Simulation summary

W4Al11 in P-1 / r²SCAN / electron occupation of the 5d subshell per tungsten atom: 5.4 / occupied W 5d band center relative to the Fermi level: -2.26 eV / electron occupation of the 3p subshell per aluminum atom: 2.1 / occupied Al 3p band center relative to the Fermi level: -3.83 eV
Sr2Ag6P5 in No. 139 / r²SCAN / bare conduction-electron plasma energy Ep: 2.96 eV / minimum unscreened plasma energy over polarizations: 2.66 eV / lowest plasmon energy: 13.65 eV / absorptance averaged over the solar spectrum in the opaque limit: 62 % / luminous transmittance of a 10 nm thick film: 45 % / hyperbolic bandwidth: 0.00 eV
MnScO3 in No. 14 / r²SCAN+U / second-order elastic constant C46: 9.6 GPa
YbHf(PO4)2 in C2/m / r²SCAN / calculated smallest direct band-gap energy Eg,dir: 0.11 eV / calculated band gap including spin-orbit coupling: 0.00 eV